hydroxylated β-Ga2O3(010) surface with 5.8 terminal and 5.8 bridging OH groups per nm², Ga atom (in CH4GaO; bonded to O and C, and to 2 O of the surface) of the adsorbed product of the step O-GaMe2* + H2O → O-GaMe(OH)* + CH4 (earlier: GaMe3 binds at O-H and loses Me as CH4), surface coverage 0.73 nm⁻² by r2SCAN ΔSCF on r2SCAN+rVV10 geometries (remark: not checked against measurements; the product may have lower forms) => XPS shift ΔEB of Ga 2p3/2 relative to Ga with 3 C neighbours in trimethylgallium vapour -0.18 eV, initial-state part of the Ga 2p3/2 shift relative to Ga bonded to 3 C in gaseous GaMe3 0.55 eV, final-state relaxation contribution to the Ga 2p3/2 XPS shift relative to Ga bonded to 3 C in the gas-phase GaMe3 molecule -0.73 eV